Computed values

crystal; space group; system; theory; remark; result
gas-phase reaction Y(EtCp)3 + NH3 → Y(EtCp)2(NH2) + EtCpH; -; -; transition-state theory on ωB97M(2)//PBE0-D3(BJ); "not checked against measurements; the saddle lies below the separated products; the barrier from the reactants' complex may be much higher"; "log10 of the rate per molecule in s⁻¹ under 100 Pa of the co-reactant (200 °C) -5.5; log10 of the rate per molecule in s⁻¹ under 100 Pa of the co-reactant (300 °C) -4.2; log10 of the rate per molecule in s⁻¹ under 100 Pa of the co-reactant (400 °C) -3.2"
cubic BN; -; C_B-O_N, net charge 0 e; r2SCAN; such values missed their lab check; "initial-state N 1s binding-energy shift from the perfect crystal (mean over 3 atoms 2.0 Å from the defect's centre) 0.77 eV; initial-state N 1s binding-energy shift from the perfect crystal (mean over 2 atoms 2.7 Å from the defect's centre) 0.17 eV; initial-state N 1s binding-energy shift from the perfect crystal (mean over 3 atoms 3.3 Å from the defect's centre) -0.01 eV"
reaction SiH* → H* + Si* on Si/Ti-terminated C54-TiSi2(131) (axes a < b < c); -; -; optB88-vdW//rev-vdW-DF2; the same calculation in rev-vdW-DF2 missed its lab check; activation barrier from the adsorbed reactant 0.22 eV
step in which adsorbed Ti(NH)F and adsorbed H react to give adsorbed Ti(NH) and adsorbed HF on N/Ti-terminated TiN(100); -; -; optB88-vdW//rev-vdW-DF2; "the same calculation in rev-vdW-DF2 missed its lab check; freeing the products takes more than this barrier; a reactant or product has no intact minimum"; activation barrier from the separately adsorbed reactants 2.43 eV
polar orthorhombic ZrO2 (space group 29) with a cation-site Ce fraction of 6.25%; -; (111) film with εxx = εyy = +2% in the film plane, one Zr30Ce2O64 SQS supercell, homogeneous reversal, former spacer layers carrying the polarization afterwards and former polar layers acting as spacers; LDA; "the same calculation in r2SCAN+rVV10 missed its lab check; real films switch at far lower fields"; "intrinsic coercive field from the path's steepest slope (forward) 5.7 MV/cm; intrinsic coercive field from the path's steepest slope (backward) 6.0 MV/cm"
GaN; -; V_Ga defect, S = 3/2 center, net charge 0, symmetry ~C3v; HSE06; -; "net spin on all the Ga atoms -0.06 electrons; net spin on all the N atoms 3.06 electrons"
reaction Ir(MeCp)(cod)* → Ir(cyclo[C(CH2)CHCHCHCH])(cod)* + H* on Ir(111) precovered with 1.2 (MeCp) per nm²; -; 1.61 nm² cell, cod: 1,5-cyclooctadiene; optB88-vdW//rev-vdW-DF2; the same calculation in rev-vdW-DF2 missed its lab check on clean surfaces' barriers; activation barrier from the adsorbed reactant 1.05 eV
gas-phase reaction MgCpPh → MgCp + Ph; -; -; ωB97M-V//PBE0-D3(BJ); not checked against measurements; "bond dissociation enthalpy at 298 K 320.4 kJ/mol; Gibbs energy of reaction at 298 K and 1 bar 277 kJ/mol; Gibbs energy of reaction at 500 K and 1 bar 245 kJ/mol; Gibbs energy of reaction at 700 K and 1 bar 213 kJ/mol"
Ge(100)-2×1 covered by OH and H (one each per dimer), same-side OH arrangement along the dimer row; -; reaction O-H* + WF6 → O-WF5* + HF (first ligand exchange), A = 1.28 nm² per surface cell; rev-vdW-DF2//r2SCAN+rVV10; r2SCAN+rVV10 missed its lab check on barriers; "activation barrier (from the adsorbed state) 0.74 eV; transition-state energy (relative to the separated reactants) 0.04 eV; reverse barrier (from the adsorbed products) 1.24 eV; overall barrier (largest rise from any state to a later one, desorption included) 0.74 eV"
the aqueous conversion of [Hf(OH)5(H2O)]⁻ (octahedral, singlet) to [Hf(OH)5(H2O)2]⁻ (pentagonal bipyramidal, singlet); -; balanced by liquid water; ωB97M-V/SMD//B3LYP-D4 with no outer waters; not checked against measurements; standard Gibbs energy change at 25 °C 31.8 kJ/mol
amorphous In-Zn oxide (In:Zn = 5:1); -; In atom (bonded to 5 O at 2.06 to 2.43 Å), defect-free, quenched sample 2; HSE06 on r2SCAN geometries; "such values missed their lab check, which had only other elements; a learned potential made the glass; the sign means little, as η is near 1"; quadrupole coupling C_Q of ¹¹⁵In -291 MHz
Hf-substituted perovskite SrTiO3 (1 Hf on Ti sites per 4 formula units); -; coherent epitaxial (110) film on SrRuO3, P1 symmetry, pseudocubic a ≤ b, single-domain state at 0 K and constant strain; LDA; "the same calculation in r2SCAN+rVV10 missed its lab check; a very soft mode makes the permittivity uncertain normal to the film; for one orientation of the dopants; the cell is polar, so this may be a frozen ferroelectric's response; omits the quantum motion that keeps real SrTiO3 non-polar"; "lowest principal static permittivity 134; middle principal static permittivity 183; highest principal static permittivity 288"
interstitial Cl in a TiN(001)/a-HfO2/TiN(001) stack with an excess of 5.2 O per nm²; -; 2.3 Å from the terminating plane of the electrode at interface 1, density per area 8.6×10¹³ cm⁻²; HSE06; "one site in one model; the defect moves or rebonds away from this site"; "number of Bader electrons that the electrode gains from the defect -0.67; Bader charge of the Cl atom -0.69 e"
pair of neutral Ni and Cu atoms in vacuum; -; b = 0 trajectory on the lowest electronic state found, as a function of relative translational energy; scalar-relativistic ωB97M-V; not checked against measurements; "distance of closest approach (at 1 eV) 1.705 Å; distance of closest approach (at 3 eV) 1.601 Å; distance of closest approach (at 10 eV) 1.415 Å; distance of closest approach (at 30 eV) 1.205 Å; distance of closest approach (at 100 eV) 0.964 Å; distance of closest approach (at 300 eV) 0.747 Å"
interstitial O at the Σ7 (321)[-111] symmetric tilt grain boundary in CsCl-type NiAl; -; solute coverage 1.09 atoms/nm²; PBEsol + Landauer transport; "the same calculation in r2SCAN missed its lab check on pure metals' clean boundaries; the solute changed the boundary's structure; may not be converged"; "specific resistance added to the clean boundary's -0.085 fΩ m²; specific resistance 0.624 fΩ m²; mean electron reflection probability 39.6 %; Landauer conductance per area 0.6338 ×10¹⁵ S/m²"
single copper adatom on suspended monolayer GaSe without defects; -; -; RPBE on r2SCAN+rVV10 geometries; "not checked against measurements; a trap on the path costs more to leave"; barrier to pass through the sheet from where it lands 0.55 eV
HfClBr + Cl⁻ channel of DEA to gaseous HfCl2Br; -; -; r2SCAN-D4//ωB97X-D3(BJ); not checked against measurements; thermochemical threshold energy at 0 K 1.84 eV
gas-phase dissociative electron attachment e⁻ + AuMe3 → AuMe2 + CH3⁻; -; -; CCSD(T)//ωB97X-D3(BJ); not checked against measurements; thermochemical threshold energy at 0 K 1.73 eV
gas-phase dissociation Zn(SiMe3)⁺ → Zn + SiMe3⁺; -; -; ωB97M-V//ωB97X-D3(BJ); not checked against measurements; dissociation energy at 0 K 0.79 eV
gaseous CoF(CO)2⁻; -; doublet, anion of: dicarbonylfluorocobalt; ωB97X-D3(BJ); -; "zero-point energy 0.455 eV; lowest harmonic wavenumber 82 cm-1; highest harmonic wavenumber 2022 cm-1"
amorphous Al2O3 with 7.2 OH groups/nm²; -; "C atom (bonded to 3 H and Al; one of 2 alike) of intact adsorbed AlMe2(OiPr), θ = 0.90 nm⁻²"; PBEsol ΔSCF on r2SCAN+rVV10 geometries; "its lab check passed, but had no case like this; one small patch, and a learned potential made the glass; the surface is metastable, as it has a lower form; a bond of the surface opens"; core-level C 1s binding energy (from the vacuum level of the adsorbate-free surface, calibrated to one measured line) 288.18 eV
gas-phase silylation SiH2Cl2 + SiH2Cl2 → SiH2ClSiHCl2 + HCl; -; -; ωB97M-V//ωB97X-D3(BJ); not checked against measurements; "reaction enthalpy at 298 K 103.4 kJ/mol; Gibbs energy of reaction at 100 °C and 1 bar 105.0 kJ/mol; Gibbs energy of reaction at 200 °C and 1 bar 106.0 kJ/mol; Gibbs energy of reaction at 300 °C and 1 bar 106.8 kJ/mol; Gibbs energy of reaction at 400 °C and 1 bar 107.7 kJ/mol"
Nb_W in free-standing monolayer 2H-WS2 under 4% biaxial tensile strain; -; -; dielectric-dependent range-separated hybrid r2SCAN; a charge is only barely stable; "most stable charge with Fermi level in mid gap -1 e; highest stable charge 1 e; lowest stable charge -1 e"
MoOI* → MoI* + O* on Mo(111); -; -; rev-vdW-DF2; this method missed its lab check; activation barrier from the adsorbed reactant 0.89 eV
HfAl; Cmcm, orthorhombic; randomly distributed substitutional Al on Hf sites, 6.2 defects per 100 lattice sites, i.e. 12% of the Hf sublattice; r2SCAN on PBEsol geometries; -; "rough share of the projected density of states at the Fermi level (on Hf) 89 %; rough share of the projected density of states at the Fermi level (on Al) 11 %"
Pd-site Tl in amorphous Pd78Cu6Si16; -; site-averaged; PBEsol on r2SCAN geometries; "not checked against measurements; a learned potential made the glass; only 2 sites gave a value; sites were chosen for an easy hop of the host's atom"; barrier to hop into a neighbouring Pd vacancy 0.33 eV
SiBr3N(CH3)2 on Si-terminated tetragonal WSi2(112); -; -; RPBE//rev-vdW-DF2; the same calculation in rev-vdW-DF2 missed its lab check; "adsorption energy (negative if bound) 0.41 eV; formation energy (against CH4(g), NH3(g), SiH4(g), HBr(g) and H2(g)) 0.33 eV"
HfZrO4; P21, monoclinic; Zn_i defect, chemically ordered alloy, elemental reservoirs (Δμi = 0 for all species); rev-vdW-DF2 with HSE06 band edges; "a lower state may be missing; not checked against measurements"; "formation energy with Fermi level in mid gap 3.15 eV; most stable charge with Fermi level in mid gap 2 e"
NbCoSi; Pnma, orthorhombic; structure optimized with r2SCAN, axes chosen so that c > a > b; PBEsol + Boltzmann transport with a constant mean free path; "the same calculation in r2SCAN missed its lab check; the mean Hall coefficient's sign depends on the scattering that is assumed"; "ordinary weak-field Hall coefficient at 295 K (negative if electron-like) (field along a) -6.63 ×10⁻¹⁰ m³/C; ordinary weak-field Hall coefficient at 295 K (negative if electron-like) (field along b) 11.2 ×10⁻¹⁰ m³/C; ordinary weak-field Hall coefficient at 295 K (negative if electron-like) (field along c) 13.0 ×10⁻¹⁰ m³/C; ordinary weak-field Hall coefficient at 295 K (negative if electron-like) (averaged over directions) 5.86 ×10⁻¹⁰ m³/C"
TiO2 (anatase, (101) surface, no adsorbates); -; ordered monolayer of the alcohol C12H26O (R-OH → RO* + H*, R = dodecyl, H* on a surface anion), molecular coverage 2.58 nm⁻², 1 per periodic cell; r2SCAN+rVV10 on rev-vdW-DF2 geometries; "this kind of calculation missed its lab check; such changes were mostly too negative; protons moved, so the layer isn't quite the equation's product"; change in work function on coating (the step in the vacuum level, with no band bending) -1.38 eV
W2C; P-31m, trigonal; Cu hopping between interstitial positions; r2SCAN; not checked against measurements; "migration barrier (within the (001) plane) 1.87 eV; upper bound on the migration barrier (in all three dimensions) 2.95 eV; solution energy at the highest saddle (against bulk Cu) 5.24 eV"
monoclinic HfO2; P21/c; Tc on Hf's site, net spin 1 μB at charge -2 and 0 μB at charge -3; HISS; "one charge is never the lowest (negative U); this method missed its lab check"; "transition level above valence band (-2/-3) 6.41 eV; transition level below conduction band (-2/-3) 0.16 eV"